a (100)-oriented Be2SnSiP4 surface (I-4, No. 82) (thickness t = 13.1 Å) was studied in GGA-PBEsol, where its work function equals 4.96 eV. a (100)-oriented BaScAu surface (P4/nmm, No. 129) (thickness t = 12.0 Å) was studied in GGA-PBEsol, where its work function equals 2.64 eV. a (11-20)-oriented RhAuSn2 surface (P-3m1, No. 164) (thickness t = 10.4 Å) was studied in LDA, where its work function equals 4.79 eV. Within r2SCAN+SOC, the (11-20) surface of BaSrPtSi (R3m) (10.7 Å film) is found to have a work function of 2.56 eV. Within r²SCAN, the (010) surface of RhGeO4 (Cmmm) (12.6 Å film) is found to have a work function of 7.03 eV. a (11-20)-oriented Ru2CoNi3 surface (P3m1, No. 156) (thickness t = 7.8 Å) was studied in r²SCAN (remark: doubtful), where its work function equals 4.29 eV. a (101)-oriented BaScAs surface (P4/nmm, No. 129) (thickness t = 11.9 Å) was studied in r2SCAN+SOC, where its work function equals 2.27 eV. Within GGA-PBEsol, a (110)-oriented B2 neptunium arsenide surface (thickness t = 9.7 Å) is found to have a work function of 3.80 eV. Within r²SCAN, a (10-10)-oriented MgYZn surface (P-62m, No. 189) (thickness t = 6.4 Å) is found to have a work function of 3.05 eV. Within r²SCAN, a film with its surfaces parallel to the (11-20) planes of Ru2Co2NiAl5 (~8 Å thick, indexed on the ordered crystal's axes, outermost Al replaced by Ga) is found to have a work function of 4.81 eV. Within TM, a (10-10)-oriented Mg3PtPd2Ga3 surface (P-62m, No. 189) (thickness t = 6.0 Å) (remark: doubtful: the k-mesh, or the interpolation on it, may be too coarse) is found to have a work function of 3.96 eV. Within r2SCAN+rVV10, a (110)-oriented Sc5CoAg4 surface (P4/mmm, No. 123) (thickness t = 6.9 Å) is found to have a work function of 3.63 eV. Within rev-vdW-DF2, a film with its surfaces parallel to the (110) planes of Ti3WRu2 (thickness ≈ 9 Å) is found to have a work function of 4.78 eV. The (10-10) surface of Y3Bi2S (P-3m1) (14.6 Å film) was studied in vdW-DF2, where its work function equals 3.23 eV. Within HSE, a (101)-oriented PdAg4Zn5 surface (P4/mmm, No. 123) (thickness t = 6.0 Å) is found to have a work function of 4.01 eV. Within r²SCAN, a (100) film of Hf4Fe (about 12 Å thick, with Zr for the outermost Hf) is found to have a work function of 3.54 eV.